MACE-MPA-0 (machine-learned potential) run on Ta2WN3 in P-62m, No. 189 finished: lowest optical phonon at the zone centre (negative if imaginary) = 54.41 cm⁻¹
MACE-MPA-0 (machine-learned potential) run on KCeCo2O6 in P4/mmm, No. 123 finished: lowest optical phonon at the zone centre (negative if imaginary) = -130.7 cm⁻¹
MACE-MPA-0 (machine-learned potential) run on Sn2CdZnO4 in P4/mmm, No. 123 finished: lowest optical phonon at the zone centre (negative if imaginary) = -314.8 cm⁻¹
GGA-PBE run on Cs2Rb2Cl3Br in P4mm, No. 99, under biaxial strain of -0.8% in the (100) plane finished: lowest optical phonon at the zone centre (negative if imaginary) = 29.63 cm⁻¹, mean electronic relative permittivity = 2.736
GGA-PBE run on La2GaAlO6 in R-3, No. 148 finished: lowest optical phonon at the zone centre (negative if imaginary) = 10.83 cm⁻¹
GGA-PBEsol run on GaBCO, 2D slab finished: lowest optical phonon at the zone centre (negative if imaginary) = 119.5 cm⁻¹
PET-OMat-S (machine-learned potential) run on TaTi3Si4 in Pmmm, No. 47 finished: lowest optical phonon at the zone centre (negative if imaginary) = -26.67 cm⁻¹
PET-OMAD-S (machine-learned potential) run on InAlPAs in P3m1, No. 156 finished: lowest optical phonon at the zone centre (negative if imaginary) = 62.11 cm⁻¹
PET-OMat-S (machine-learned potential) run on BaPbTi2S6 in P4/mmm, No. 123 finished: lowest optical phonon at the zone centre (negative if imaginary) = -160.1 cm⁻¹
SevenNet-l3i5 (machine-learned potential) run on InAlBi2 in P3m1, No. 156 finished: lowest optical phonon at the zone centre (negative if imaginary) = 26.19 cm⁻¹
LDA run on thallium bismuth disulfide in R-3m, No. 166, uniaxial [11-20] strain of -3.6%, laterally clamped finished: lowest optical phonon at the zone centre (negative if imaginary) = 52.57 cm⁻¹
MACE-MPA-0 (machine-learned potential) run on La4Mn3RuSi4 in Pmm2, No. 25 finished: lowest optical phonon at the zone centre (negative if imaginary) = 64.89 cm⁻¹
GGA-PBE run on GaAlNP in Pmm2, No. 25 finished: lowest optical phonon at the zone centre (negative if imaginary) = 121.9 cm⁻¹
vdW-DF-cx run on magnesium germanium nitride in R3m, No. 160 finished: lowest optical phonon at the zone centre (negative if imaginary) = 144.4 cm⁻¹
SevenNet-0+D3(BJ) (machine-learned potential) run on InGaTe2 in P-6m2, No. 187 finished: lowest optical phonon at the zone centre (negative if imaginary) = 12.31 cm⁻¹
revPBE run on Al2PAs in P-4m2, No. 115, fixed Ga2PAs cell finished: lowest optical phonon at the zone centre (negative if imaginary) = 125.8 cm⁻¹